Simulation summary

crystal & space group & system & functional & remark & result \\
\hline
Cu4GaGe3 & R3 & - & PBEsol & - & mean density of states in a window of roughly ±0.2 eV centred on E$_{F}$ 0.328 states/eV per atom \\
CaZnGe & P6$_{3}$/mmc, No. 194 & - & HSE06 & - & mean density of states in a window of roughly ±0.2 eV centred on E$_{F}$ 0.122 states/eV per atom \\
CaCr$_{2}$In$_{4}$ & I4/mmm, No. 139 & - & r²SCAN+rVV10 & not the ground state & mean density of states in a window of roughly ±0.2 eV centred on E$_{F}$ 0.421 states/eV per atom; spin polarisation in the vicinity of the Fermi level -5.22 %; largest atomic spin magnetic moment 3.941 Bohr magnetons \\
ReB$_{3}$ & R-3m, No. 166 & - & rVV10 & - & mean density of states in a window of roughly ±0.2 eV centred on E$_{F}$ 0.333 states/eV per atom \\
NiRhPdGa & F-43m, No. 216 & (001)-plane biaxial strain: -2% & LDA & - & mean density of states in a window of roughly ±0.2 eV centred on E$_{F}$ 1.208 states/eV per atom; mean Fermi velocity ⟨v$_{F}$⟩ 1.661 10⁵ m/s; spin polarisation in the vicinity of the Fermi level -47.76 %; largest atomic spin magnetic moment 0.448 Bohr magnetons; strain energy per atom 2.654 meV/atom; direction-averaged in-plane stress σ$_{ip}$ (positive for tension) -1.258 GPa \\
HfRh & P4/mmm, No. 123 & - & PBEsol & - & mean density of states in a window of roughly ±0.2 eV centred on E$_{F}$ 0.948 states/eV per atom; mean Fermi velocity ⟨v$_{F}$⟩ 5.083 10⁵ m/s \\
PbZnTe$_{2}$ & P4/mmm, No. 123 & - & r2SCAN & - & mean density of states in a window of roughly ±0.2 eV centred on E$_{F}$ 0.305 states/eV per atom \\
Ti$_{3}$IrPt$_{2}$Si$_{3}$ & P3m1, No. 156 & - & HSE06 & doubtful: the average over energy may be far from the value at the Fermi level itself, and can even change the other way & mean density of states in a window of roughly ±0.2 eV centred on E$_{F}$ 0.365 states/eV per atom \\
Ba$_{2}$InBi$_{5}$ & I4mm, No. 107 & -3.6% [110] uniaxial strain, lateral dimensions fixed & rev-vdW-DF2 & - & mean density of states in a window of roughly ±0.2 eV centred on E$_{F}$ 0.537 states/eV per atom \\
Ti4SnC2Se & P-6m2 & at 10 GPa & r2SCAN & - & mean density of states in a window of roughly ±0.2 eV centred on E$_{F}$ 0.399 states/eV per atom \\
tetragonal YC$_{2}$ & I4/mmm, No. 139 & +2% [110] uniaxial strain, lateral dimensions fixed & LDA & - & mean density of states in a window of roughly ±0.2 eV centred on E$_{F}$ 0.240 states/eV per atom; mean Fermi velocity ⟨v$_{F}$⟩ 9.810 10⁵ m/s; strain energy per atom 3.812 meV/atom; longitudinal stress in uniaxial tension (+) or compression (−) 4.621 GPa \\
Hf$_{4}$PtGa & I422, No. 97 & - & MS-B86bl & - & mean density of states in a window of roughly ±0.2 eV centred on E$_{F}$ 1.009 states/eV per atom \\
Cu$_{2}$GeSe$_{2}$Te & Imm2, No. 44 & - & PBEsol & - & mean density of states in a window of roughly ±0.2 eV centred on E$_{F}$ 0.086 states/eV per atom \\
PtVGeSi & P4mm, No. 99 & using the PtNiGeSi cell parameters & HSE06 & - & mean density of states in a window of roughly ±0.2 eV centred on E$_{F}$ 0.495 states/eV per atom; mean Fermi velocity ⟨v$_{F}$⟩ 3.953 10⁵ m/s \\
Li$_{2}$BaCd$_{2}$Ge$_{2}$ & R-3m, No. 166 & uniaxial strain ∥ [1-100]: -2% & PBEsol & - & mean density of states in a window of roughly ±0.2 eV centred on E$_{F}$ 0.275 states/eV per atom; strain energy per atom 2.369 meV/atom; longitudinal stress in uniaxial tension (+) or compression (−) -1.708 GPa \\
Ga$_{4}$NAs$_{3}$ & Cm, No. 8 & under 2.5 GPa pressure & rSCAN & - & mean density of states in a window of roughly ±0.2 eV centred on E$_{F}$ 0.027 states/eV per atom \\